Crystal	System	Functional	Remark	Al 2p3/2 BE shift from the substrate signal [eV]
amorphous Al2O3 surface with F at an areal density of 7.2 atoms/nm²	surface Al atom (bonded to F and 4 O, and to P of the adsorbate; 1.8 Å below the adsorbate-free surface's top heavy atom) beside intact adsorbed PH3, coverage 0.90 per nm²	PBEsol ΔSCF on r2SCAN+rVV10 geometries	its lab check passed, but had no case like this; one small patch, and a learned potential made the glass; the surface is metastable, as it has a lower form	0.49